DFT-r2SCAN predicts that GaMn2Y2Si [P4mm, No. 99] has a lattice mismatch strain on Fe(001) (best symmetry-preserving match) of 0.7 %, a minimum matching area on Fe(001) within 2% lattice mismatch of 16 Å², a lattice mismatch strain with Fe(001) for the best simple match that retains symmetry of 0.7 % and an epitaxial strain on Fe(001) (best simple match) of 0.7 %.